When a Hf_Ge center in α-quartz GeO2 (charge +1, spin 1/2, about C1 symmetry, nucleus: Ge with 4 O at 1.72 to 1.74 Å, 4.33 Å from the atom with the most spin) is calculated with PBEsol on HSE06 geometries (remark: the isotropic part lacks core polarization), the isotropic hyperfine coupling A_iso of the ⁷³Ge nucleus is 2.31 MHz and the uniaxial part (A∥ − A_iso)/2 of the Ge-73 hyperfine tensor is -0.03 MHz.

We ran PBEsol on HSE06 geometries on Bi on Ge's site next to S on Ge's site in diamond-cubic Ge (space group Fd-3m) (at the measured lattice, charge 0, spin 1/2, about Cs symmetry, nucleus: Ge with 4 Ge at 2.44 to 2.45 Å, 2.44 Å from the atom with the most spin, mean of 2 alike) (remark: this charge is never the stable one; sensitive to the k-mesh; the isotropic part lacks core polarization) and found that its isotropic hyperfine coupling A_iso of the ⁷³Ge nucleus is -19.9 MHz and its uniaxial part (A∥ − A_iso)/2 of the Ge-73 hyperfine tensor is -2.04 MHz.

When a S_Si center in zincblende SiGe (space group F-43m, cubic) (an ordered alloy, charge +1, spin 1/2, about Td symmetry, nucleus: Ge with 4 Si at 2.40 Å, 7.75 Å from the atom with the most spin, mean of 12 alike) is calculated with HSE06 hybrid DFT (remark: the isotropic part lacks core polarization), the isotropic hyperfine coupling A_iso of the ⁷³Ge nucleus is -2.02 MHz and the uniaxial part (A∥ − A_iso)/2 of the Ge-73 hyperfine tensor is -0.10 MHz.